Ge1 Hf1 O8 Zr2 (space group No. 1), +0.75% strain applied along the [100] axis / HSE06@PBE / calculated energy gap 5.8 eV
RbAu<sub>4</sub>Al<sub>6</sub> intermetallic (space group No. 187) / PBEsol+D3 / electronic DOS in a window of about ±0.4 eV centered on the Fermi energy 0.294 states/eV per atom